Computed values

Calculations on the magnesium antimonide Mg2Sb (Fm-3m) with PBEsol yield a density of states within about 0.2 eV of the Fermi level of 0.664 states/eV per atom and a mean Fermi velocity of 7.729 10⁵ m/s.
With rVV10, we obtain for the lead manganese telluride Pb2Mn2Te5 (P-3m1) a density of states within about 0.2 eV of the Fermi level of 0.370 states/eV per atom, a spin polarisation near the Fermi level of 69.07 % and a largest spin moment on one atom of 3.893 μB.
With r2SCAN, we obtain for the lanthanum bismuth aluminum oxide La2BiAlO6 (P4/mmm) (remark: doubtful) a density of states within about 0.2 eV of the Fermi level of 0.271 states/eV per atom.
Calculations on In2PSb (R3m) with r²SCAN+D3(BJ) yield a density of states within about 0.2 eV of the Fermi level of 0.032 states/eV per atom.
Calculations on Pb2TiNbO6 (P4/mmm) with LDA yield a density of states within about 0.2 eV of the Fermi level of 0.243 states/eV per atom.
With PBEsol, we obtain for AuAg2Ga2 (Aea2) (remark: doubtful) a density of states within about 0.2 eV of the Fermi level of 0.355 states/eV per atom.
With LDA, we obtain for CoNiAl2 intermetallic (P21) (P = 3 GPa) a density of states within about 0.2 eV of the Fermi level of 0.756 states/eV per atom.
Calculations on Pt6GeSi2 (P31m) (P = 6 GPa) with PBEsol yield a density of states within about 0.2 eV of the Fermi level of 0.178 states/eV per atom.